CaMgPdGe2 (I-4m2) / r²SCAN / states at the Fermi level: 0.27 per eV per atom
Ca3PtGa3Si2 (P-62m) / r²SCAN / states at the Fermi level: 0.28 per eV per atom
Cs2AgAuCl6 (Fm-3m) / r²SCAN+rVV10 / states at the Fermi level: 0.23 per eV per atom
Co4PtGa5 (P4/mmm) / r²SCAN / states at the Fermi level: 0.33 per eV per atom
LaCoAl2 (Cmcm) / r²SCAN / states at the Fermi level: 0.43 per eV per atom
Ba12InSi5 (Immm) / r²SCAN / states at the Fermi level: 0.24 per eV per atom
Y3Pd12Ag (P4/mmm) / r²SCAN / states at the Fermi level: 0.66 per eV per atom
NbCoPt6 (C2/m) / r²SCAN / states at the Fermi level: 0.63 per eV per atom
LaRh3Zn2 (P6/mmm) / r²SCAN / states at the Fermi level: 0.50 per eV per atom
CaLaGa2 (P4/mmm) / r²SCAN / states at the Fermi level: 0.60 per eV per atom
Ca3Zn4Ga4 (Immm) / r²SCAN / states at the Fermi level: 0.40 per eV per atom
TmNiAl (P-62m) / r²SCAN / states at the Fermi level: 0.70 per eV per atom
La2Pd4AgP3 (P-4m2) / r²SCAN / states at the Fermi level: 0.42 per eV per atom
Pt8Si2B (C2/m) / r²SCAN / states at the Fermi level: 0.33 per eV per atom
YRh2B2C (I4/mmm) / r²SCAN / states at the Fermi level: 0.33 per eV per atom
Zr3PdPt2In2Al (Amm2) / r²SCAN / states at the Fermi level: 0.26 per eV per atom